Simulation summary

* CoCp(CO)2 adsorbed on a free sheet of graphene, coverage 0.77 per nm², intact: r2SCAN+rVV10 sum of the net atomic Bader charges over the adsorbate -0.01 e, adsorption-induced work function change -0.27 eV
* SnCl4 adsorbed on a β-Si3N4(0001) surface terminated with 6.0 NH2 nm⁻² and 6.0 NH nm⁻², coverage 0.67 per nm², intact: r2SCAN+rVV10 sum of the net atomic Bader charges over the adsorbate -0.25 e, shift in the local vacuum level above the surface upon adsorption 1.44 eV
* MeCHO adsorbed on W(110), with half a layer of O in threefold hollows (2×1), coverage 0.88 per nm², intact: r2SCAN+rVV10 sum of the net atomic Bader charges over the adsorbate -0.85 e, adsorption-induced work function change -0.19 eV
* HfF4 adsorbed on hydroxylated monoclinic ZrO2(-111), with 4.5 bridging OH per nm², coverage 0.75 per nm², intact: r2SCAN+rVV10 (remark: a bond of the surface opens) sum of the net atomic Bader charges over the adsorbate -0.17 e, shift in the local vacuum level above the surface upon adsorption 0.82 eV
* atomic H adsorbed on Al/Sc-terminated Al3Sc(111) precovered with 16.4 Al per nm², 1.16 nm² cell: rev-vdW-DF2 (remark: the surface itself rearranges) Bader net charge Q_ads -0.69 e, work function change upon adsorption, ΔΦ 0.22 eV, harmonic ν_max of the adsorbate 1761 cm-1
* Co(CO)3(NO)(ads) on CoSi2(111) with Si termination and a precoverage of 16.1 Si/nm², 1.12 nm² cell: rev-vdW-DF2 Bader net charge Q_ads -1.78 e, work function change upon adsorption, ΔΦ 0.17 eV, harmonic ν_max of the adsorbate 2039 cm-1
* CCHCHCCC on the Al/Ir-terminated (110) surface of IrAl: rev-vdW-DF2 Bader net charge Q_ads -2.12 e, work function change upon adsorption at one adsorbate per 1.02 nm² -0.45 eV, harmonic ν_max of the adsorbate 3075 cm-1
* CHCH2CH2C adsorbate on Ru(0001): rev-vdW-DF2 Bader net charge Q_ads -0.76 e, work function change upon adsorption at one adsorbate per 1.02 nm² -0.64 eV, harmonic ν_max of the adsorbate 2953 cm-1
* CH2N bound to the (001) face of β-Mo2N terminated by both molybdenum and nitrogen: rev-vdW-DF2 Bader net charge Q_ads -1.03 e, work function change upon adsorption at one adsorbate per 1.08 nm² -0.07 eV, harmonic ν_max of the adsorbate 3039 cm-1
* SiH3SiH2SiH2 adsorbed on Si-terminated NbSi2(10-12): rev-vdW-DF2 (remark: some starts fell apart, so it may be short-lived) Bader net charge Q_ads -0.58 e, work function change upon adsorption at one adsorbate per 1.53 nm² -0.27 eV, harmonic ν_max of the adsorbate 2125 cm-1
* HCO adsorbed on Al-terminated RuAl(100): rev-vdW-DF2 Bader net charge Q_ads -2.30 e, work function change upon adsorption at one adsorbate per 1.07 nm² 0.35 eV, harmonic ν_max of the adsorbate 2943 cm-1
* MoF6 adsorbed on bare θ-TaN(0001), ending in Ta, coverage 1.12 per nm², intact: r2SCAN+rVV10 (remark: partly dissociated, with a bond stretched by over 18%; the surface is metastable, as it has a lower form; at best metastable, as a reacted form is lower in r2SCAN+rVV10) sum of the net atomic Bader charges over the adsorbate -1.88 e, adsorption-induced work function change 1.12 eV, adsorbate magnetic moment, Hirshfeld spin analysis, magnitude 1.35 μ_B
* Rh(CH3NC(CH3)NCH2)(CO)2 adsorbed on Rh(111) precovered with 23.5 B per nm², 1.57 nm² cell: rev-vdW-DF2 (remark: the surface itself rearranges; the layer rearranges into a lower form than its reference; an adsorbed state may be short-lived; the search may have missed a lower arrangement of the layer) Bader net charge Q_ads -0.76 e, work function change upon adsorption, ΔΦ -0.99 eV, harmonic ν_max of the adsorbate 3059 cm-1
* adsorbed HF on Ge(111):H with every surface Ge site bearing one H, coverage 0.80 per nm², intact: r2SCAN+rVV10 sum of the net atomic Bader charges over the adsorbate -0.05 e, shift in the local vacuum level above the surface upon adsorption 0.24 eV
* HI adsorbed on amorphous SiO2 with 4.1 OH per nm², coverage 0.69 per nm², intact: r2SCAN+rVV10 (remark: one small patch, and a learned potential made the glass; the surface is metastable, as it has a lower form) sum of the net atomic Bader charges over the adsorbate 0.03 e, shift in the local vacuum level above the surface upon adsorption 0.04 eV
* AlH3(N(CH3)3) adsorbed on Al/Ni-terminated NiAl(110) precovered with 2.4 acac per nm², 1.64 nm² cell, acac: acetylacetonate: rev-vdW-DF2 Bader net charge Q_ads 0.40 e, work function change upon adsorption, ΔΦ -0.59 eV, harmonic ν_max of the adsorbate 3086 cm-1
* Ti(OiPr)4 adsorbed on bare Cu(111), coverage 0.67 per nm², intact: r2SCAN+rVV10 sum of the net atomic Bader charges over the adsorbate -0.09 e, adsorption-induced work function change -1.83 eV
* ZrCp(NMe2)3 adsorbed on fluorinated wurtzite ZnO(10-10), with 11.9 F per nm², coverage 0.50 per nm², intact: r2SCAN+rVV10 (remark: the surface is metastable, as it has a lower form; a bond of the surface opens) sum of the net atomic Bader charges over the adsorbate 0.41 e, shift in the local vacuum level above the surface upon adsorption -1.41 eV
* N2H4 on an a-Al2O3 surface with an OH density of 7.2 nm⁻², coverage 0.90 per nm², intact: r2SCAN+rVV10 (remark: one small patch, and a learned potential made the glass; the surface is metastable, as it has a lower form) sum of the net atomic Bader charges over the adsorbate 0.03 e, shift in the local vacuum level above the surface upon adsorption -0.71 eV
* Mo(PhEt)2 adsorbed on Mo(110) precovered with 9.1 NH per nm², 1.75 nm² cell, PhEt: ethylbenzene: rev-vdW-DF2 (remark: the program warned about an electronic state) Bader net charge Q_ads 0.02 e, work function change upon adsorption, ΔΦ -0.21 eV, harmonic ν_max of the adsorbate 3078 cm-1
* SiH2N(C(CH3)(NCH(CH3)2))(CH(CH3)2) adsorbed on Ni-terminated δ-Ni2Si(100) (axes b < a < c): rev-vdW-DF2 Bader net charge Q_ads 0.25 e, work function change upon adsorption at one adsorbate per 1.57 nm² -1.12 eV, harmonic ν_max of the adsorbate 3101 cm-1
* MeNH2 adsorbed on bare Ir(111), coverage 0.98 per nm², intact: r2SCAN+rVV10 sum of the net atomic Bader charges over the adsorbate 0.22 e, adsorption-induced work function change -1.16 eV
* CH2 on tetragonal MoSi2(112) with Si termination: rev-vdW-DF2 Bader net charge Q_ads -1.21 e, work function change upon adsorption at one adsorbate per 1.24 nm² -0.15 eV, harmonic ν_max of the adsorbate 3010 cm-1
* ZrI adsorbed on Si-terminated ZrSi2(021) (axes c < a < b): rev-vdW-DF2 Bader net charge Q_ads 0.76 e, work function change upon adsorption at one adsorbate per 0.92 nm² 0.25 eV, harmonic ν_max of the adsorbate 240 cm-1